DFT results

- α-cristobalite SiO2 (101) with a trimethylsiloxy grafting density of 2.4 nm⁻² and a surface OH density of 2.4 nm⁻², O atom (in C4H8O; bonded to C, and to Si of the surface) of reacted butanal (turned into C5H11O (with CH3 from the slab, on Si)), coverage = 0.61/nm2: HSE06 ΔSCF on r2SCAN+rVV10 geometries (remark: not checked against measurements; one of several forms of this termination; other products may be lower) core-level O 1s binding-energy shift (relative to O bonded to C in gaseous butanal) -1.75 eV